DFT results

1. HfO2 (amorphous) contacted on both sides by Ti3AlC(001), O atom (bonded to 1 Al at 1.84 Å, 1 Hf at 1.95 Å and 1 Ti at 2.07 Å; 1.3 Å outside the electrode's outer plane) in a stack: r²SCAN (remark: one small model of the interface; the stack's own moments are left out) O Bader charge (ground state) -1.45 e
2. alpha-Al2O3 in R-3c, As on Al's site, charge -2: r²SCAN O Bader charge (mean of 3 atoms, 4.7 Å from defect centre) -1.67 e
3. OH-terminated amorphous InGaZnO4 (6.9 OH nm⁻²), surface O atom (bonded to Zn and Ga, and to O of the adsorbate; 0.6 Å below the adsorbate-free surface's top heavy atom) beside intact adsorbed O3, coverage 0.86 per nm²: r2SCAN on r2SCAN+rVV10 geometries (remark: one small patch, and a learned potential made the glass; the surface is metastable, as it has a lower form; a bond of the surface opens) O Bader charge (ground state) -0.69 e
4. amorphous SiO2 between Ru(0001) electrodes with 1.1 more O per nm², O atom (bonded to 2 Si at 1.59 to 1.62 Å with an angle of 161°; 5.0 Å into the amorphous SiO2 from the electrode's outer plane) in a stack: r²SCAN (remark: one small model of the interface) O Bader charge (ground state) -1.69 e, number of electrons gained by the core-ionized atom in bands within ~1 eV of EF 0.00
5. monoclinic HfO2, Sn(Hf)–O(i) center, charge -2: r²SCAN O Bader charge (mean of 2 atoms, 1.6 Å from defect centre) -1.28 e, Bader charge of one O atom 2.0 Å from the defect center -1.34 e, Bader charge of one O atom 2.1 Å from the defect center -1.34 e, Bader charge of one Hf atom 2.1 Å from the defect center 2.64 e, Bader charge of one O atom 2.2 Å from the defect center -1.29 e, Bader charge of one Hf atom 2.3 Å from the defect center 2.62 e
6. Si(100)-(2×1), with one Cl on each dimer atom, O atom (in C2H4O; bonded to C, and to Si of the surface) of reacted MeCHO (inserted into a surface Si-Si bond), coverage 0.85 per nm²: r2SCAN on r2SCAN+rVV10 geometries (remark: other products may be lower) O Bader charge (ground state) -1.38 e, Bader charge of O with the core hole (hole charge included) -0.82 e, extra electrons in the adsorbate's Bader volumes with the core hole relative to the ground state (overestimate of charge transfer) 0.33
7. orthorhombic Hf0.5Zr0.5O2 between W(001) electrodes with 6.0 more O per nm², O atom (bonded to 2 Hf at 2.06 to 2.21 Å and 2 Zr at 2.22 to 2.66 Å; 2.1 Å from the defect's centre; 4.0 Å into the orthorhombic Hf0.5Zr0.5O2 from the electrode's outer plane that the polarization points away from) at an O vacancy (3.9 Å into the orthorhombic Hf0.5Zr0.5O2 from the electrode's outer plane that the polarization points away from) in a stack: r²SCAN (remark: one small model of the interface; the stack has a lower, rebuilt form; includes a wider rearrangement of the stack) O Bader charge (ground state) -1.38 e, number of electrons gained by the core-ionized atom in bands within ~1 eV of EF 0.00
8. HfZrO4 in Pc, Al on Hf's site next to interstitial H, polar orthorhombic phase, Hf and Zr in alternate (001) planes, charge 0: r²SCAN Bader charge of one O atom 3.8 Å from the defect center -1.35 e, Bader charge of one Zr atom 4.1 Å from the defect center 2.67 e
9. bare W(110), O atom (in MoO2; bonded to Mo, and to 3 W of the surface; one of 2 alike) of the adsorbed product of the step MoO2Cl* → MoO2* + Cl* (earlier: MoO2Cl2 dissociates at its bond to Cl), coverage 0.88 per nm²: r2SCAN on r2SCAN+rVV10 geometries (remark: the product may have lower forms) O Bader charge (ground state) -1.19 e, Bader charge of O with the core hole (hole charge included) -0.80 e, extra electrons in the adsorbate's Bader volumes with the core hole relative to the ground state (overestimate of charge transfer) 0.75, spread of the O 1s initial-state shifts across like atoms (highest minus lowest) 0.14 eV
10. bare (0001)-oriented ruthenium surface, O atom (bonded to Ru, and to 2 Ru of the surface; one of 2 alike) of intact adsorbed RuO4, coverage 0.99 per nm²: r2SCAN on r2SCAN+rVV10 geometries (remark: partly dissociated, with a bond stretched by over 18%; at best metastable, as a reacted form is lower) O Bader charge (ground state) -0.86 e, Bader charge of O with the core hole (hole charge included) -0.66 e, extra electrons in the adsorbate's Bader volumes with the core hole relative to the ground state (overestimate of charge transfer) 0.85
11. bare (111)-oriented rhodium surface, O atom (bonded to S) of intact adsorbed SO2, coverage 1.01 per nm²: r2SCAN on r2SCAN+rVV10 geometries O Bader charge (ground state) -1.20 e, Bader charge of O with the core hole (hole charge included) -0.77 e, extra electrons in the adsorbate's Bader volumes with the core hole relative to the ground state (overestimate of charge transfer) 0.82
12. α-quartz SiO2 in P3221, interstitial Si, charge +4: r²SCAN O Bader charge (mean of 3 atoms, 1.9 Å from defect centre) -1.59 e, Bader charge of one O atom 2.0 Å from the defect center -1.60 e, Si Bader charge (mean of 2 atoms, 2.3 Å from defect centre) 3.20 e, Bader charge of one Si atom 3.2 Å from the defect center 3.23 e, Bader charge of one Si atom 3.3 Å from the defect center 3.23 e, Bader charge of one O atom 3.6 Å from the defect center -1.60 e
13. gaseous hexafluoroacetylacetone (enol) (Hhfac), O atom (bonded to C; accepting an H bond from O), isolated molecule: r2SCAN on r2SCAN+rVV10 geometries O Bader charge (ground state) -1.13 e, Bader charge of O with the core hole (hole charge included) -0.67 e
14. hydroxylated anatase TiO2(001) at a terminal OH coverage of 4.7 nm⁻², O atom (in C9H21O6Ti; bonded to 2 O) of the adsorbed product of the step O-Ti(OiPr)3* + O3 → O-Ti(OiPr)2(OCMe2-OOOH)* (earlier: Ti(OiPr)4 binds at O-H and loses OiPr as iPrOH), coverage 0.78 per nm²: r2SCAN on r2SCAN+rVV10 geometries (remark: the real surface's full reconstruction is left out; the product may have lower forms; less sure, as electrons probably drifted into a level that the hole pulls down) Bader charge of O with the core hole (hole charge included) 0.00 e, extra electrons in the adsorbate's Bader volumes with the core hole relative to the ground state (overestimate of charge transfer) 0.14
15. an extra O atom in amorphous Ta50C25N25, in one cell, at the highest saddle of the easiest endless path, with nearby atoms Ta 1.94, Ta 2.16, Ta 2.17 Å away: r²SCAN (remark: a learned potential made the glass) AIM charge of O -1.24 e, rough estimate of the partial volume of oxygen 8.1 Å^3, max. displacement u_max of the host atoms (reached by N) 0.96 angstrom
16. amorphous Al2O3 between Ru(0001) electrodes, O atom (bonded to 3 Al at 1.74 to 1.85 Å; 3.5 Å into the amorphous Al2O3 from the electrode's outer plane) in a stack: r²SCAN (remark: one small model of the interface; the stack has a lower, rebuilt form) O Bader charge (ground state) -1.74 e, number of electrons gained by the core-ionized atom in bands within ~1 eV of EF -0.01